Computed values

According to a thermal average over PBEsol's bands (fitted to HSE06's, with spin-orbit coupling), Mg3HgTe4 (I-42m) (carriers: electrons) has an electrons' conductivity mass on HSE06's bands of 0.190 mₑ.